Compound; Space group; Case; Functional; Remark; IP [eV]
MgGa₂SiN₄; I4̄2m; (110) slab, N termination above 2 Ga, from the bulk band edges; HSE06; -; 7.0
Dy₃GaS₆; Cmc2₁; (110) slab, S termination above Dy, from the bulk band edges; r²SCAN; 4f levels left out; 6.0
ZnSn₂O₅; Cmcm; (001) slab, a half-occupied layer of ZnO termination above O, from the bulk band edges; r²SCAN; -; 7.1
Y₆IrI₁₀; P1̄; (001) slab, I termination above I and I, from the bulk band edges; r²SCAN+rVV10; -; 4.1
Sr₂ScO₃F; P4/nmm; (101) slab, O (out of ScO) termination above Sc (out of ScO) and OF, from the bulk band edges; HSE06; -; 5.4
CuBS₂; P2₁; (001) slab, CuS termination above B, from the bulk band edges; HSE06; -; 5.9
cupromolybdite (Cu₃Mo₂O₉); -; (101) slab, 2 O (out of 3 O) termination above Cu, 2 O (out of 3 O), Mo (out of MoO), O (out of MoO), O (out of 3 O), Mo, O (out of 3 O) and O, from the bulk band edges; HSE06; -; 8.4
Mg₆Se₅S; C2/m; (111) slab, Mg₂Se₂ termination above Mg₂SeS, from the bulk band edges; r²SCAN; -; 5.4
Cu₂CdGeSe₃S; Cm; (110) slab, a half-occupied layer of Cd termination above Se, from the bulk band edges; HSE06; -; 5.3
Ge₃N₄; P31c; (0001) slab, 3 N termination above 3 Ge, from the bulk band edges; HSE06; -; 7.4
Rb2ZnH4; Pnma; (010) surface, ending in H over Rb2ZnH2, from the bulk band edges; HSE06; -; 5.7
Cd₂BeO₃; Cmc2₁; (110) slab, O termination above Cd, from the bulk band edges; HSE06; -; 6.1